DFT results

| Formula | System | Functional | Remark | ⁷¹Ga NMR quadrupolar coupling parameter C_Q [MHz] |
|---|---|---|---|---|
| amorphous Ga2O3 | Ga atom (bonded to 6 O; 4.00 Å from the defect) at an O vacancy holding one H (charge -1; as H on metal; the missing O was bonded to 3 Ga; nearest metals Ga at 1.7 Å, Ga at 1.7 Å, Ga at 2.0 Å, Ga at 3.3 Å and Ga at 3.3 Å) | HSE06 on r2SCAN geometries | such values missed their lab check; a learned potential made the glass; metals trap two of the electrons | 20.4 |